{"formula": "NiZr6N4", "sg": "Cmcm, orthorhombic", "xc": "r2SCAN", "3d orbital population per Ni atom (occupied states)": 8.8, "occupied Ni 3d band center relative to the Fermi level [eV]": -2.45, "4d orbital population per Zr atom (occupied states)": 2.7, "occupied Zr 4d band center relative to the Fermi level [eV]": -3.11, "2p orbital population per N atom (occupied states)": 4.1, "occupied N 2p band center relative to the Fermi level [eV]": -5.16}
{"formula": "CaZn4Ga3", "sg": "P4/mmm, tetragonal", "xc": "r2SCAN", "3d orbital population per Zn atom (occupied states)": 10, "occupied Zn 3d band center relative to the Fermi level [eV]": -7.54, "4s orbital population per Ga atom (occupied states)": 1.5, "occupied Ga 4s band center relative to the Fermi level [eV]": -6.74, "4p orbital population per Ga atom (occupied states)": 3.3, "occupied Ga 4p band center relative to the Fermi level [eV]": -2.80}